Calculated properties

* LiTaN2 (I-42d): PBEsol computed smallest direct gap 2.436 eV
* PdSrH$_{6}$ (R-3m): HSE06 computed smallest direct gap 3.551 eV
* In3VSe4 (I-43m): DD-r2SCANH computed smallest direct gap 2.013 eV
* Zn$_{2}$Cd$_{2}$MgTe$_{5}$ (R3m): LDA computed smallest direct gap 0.875 eV
* TiZr$_{2}$HfO$_{8}$ (I-42m), under biaxial strain of +1% in the (001) plane: LDA computed smallest direct gap 3.490 eV
* SnHg4Se5 (I-4), on the lattice of SnCd4Se5: HSE06 computed smallest direct gap 1.380 eV
* InCl$_{2}$Br (C2/m): HISS computed smallest direct gap 5.150 eV
* TaLi$_{3}$Se$_{4}$ (P-43m), cell parameters taken from Li$_{3}$TaS$_{4}$: PBEsol+SOC computed smallest direct gap 2.801 eV
* VSr$_{3}$O$_{4}$ (P2/c): HISS computed smallest direct gap 3.936 eV, largest spin moment on one atom 2.524 μB
* NaSbO$_{2}$ (sodium metaantimonite) (C2/c): HSE06 computed smallest direct gap 2.376 eV
* Cd$_{3}$Mg$_{2}$STe$_{4}$ (R3m): AM05 computed smallest direct gap 0.957 eV
* HgKCsTe (F-43m): MS-B86bl computed smallest direct gap 2.272 eV